First-principles data

At the DFT (LDA) level, titanium(IV) telluride (TiTe2) [R-3m, No. 166] shows a density of states within about 0.4 eV of the Fermi level of 0.545 states/eV per atom.

According to HLE16, a (001) slab of strontium zirconium trioxide (SrZrO3) [C2/c, No. 15] (film thickness 5.5 Å) has a calculated smallest direct gap of 4.577 eV.

According to HSEsol, the (100) surface of WFe2Ni [I-4m2] (3.6 Å film) has a work function of 4.52 eV.

At the DFT (r2SCAN) level, Ga2Al2S2TeSe3 [P1, No. 1] shows a hole mass (harmonic mean over directions) of 0.558 m_e, a shear modulus (Hill average) of 21.91 GPa, a Young's modulus (Hill average) of 53.87 GPa, an energy of mixing from GaAlSSe2 and GaAlSTe2 in the Cc structure of 4.623 meV/atom, a Poisson's ratio (Hill average) of 0.229 and a longitudinal speed of sound in a polycrystal of 3.922 km/s.

At the DFT-PBEsol level, the (010) surface of SrRh2Ga2 [Fddd] (7.8 Å film) shows a work function of 3.93 eV.

According to DFT (r2SCAN), NiV2S4 [C2/m, No. 12] has a volume of 14.7 Å³/atom.

According to DFT-PBEsol, Ca2Rh2Sb [C2/c, No. 15] has a shortest distance between two atoms of 2.605 Å.

According to DFT-PBEsol, Ga2Al3N5 [C2/m] has a bulk modulus of 251 GPa.

At the DFT-PBEsol level, the point defect Sb_{Ge} (site 1 of 3) in a sheet of ordered GeS0.25Se0.75 (1 out of 16) (remark: doubtful) shows a work function of 3.48 eV.

According to DFT (r2SCAN), a vanadium atom occupying a Ti lattice site in a sheet of HfTiSSe3 (1 out of 6) has a substitution energy of 1.70 eV.

At the mBEEF level, the point defect Ti_{Zr} in Zr2Pd9Zn [P4/mmm, No. 123] (1 out of 4) shows a density of states within about 0.4 eV of the Fermi level of 0.512 states/eV per atom.

According to EV93, CaVAs2O8 [C2/m, No. 12] (remark: doubtful) has a hole mass (harmonic mean over directions) of 2.414 m_e.

At the GW (G0W0@r²SCAN) level, Sb6S2Se4Te3 [P1, No. 1] shows a calculated widest gap near the Fermi level of 0.440 eV and a calculated gap between filled and empty levels of 0.440 eV.

At the hybrid DFT (HSE06) level, Ca5Ir3S9O3 [P-62m, No. 189] (remark: doubtful) shows a volume of 20.2 Å³/atom.

According to hybrid DFT (HSE06), Nb substituting for Ti (site 2 of 2) in Ti3MoCo2Si3 [Amm2] (1 in 12) has a density of states within about 0.4 eV of the Fermi level of 0.356 states/eV per atom.

According to vdW-DF-cx, S substituting for Bi in SrZnBiF [P4/nmm] (1 in 8) (remark: doubtful) has a substitution energy of -1.36 eV.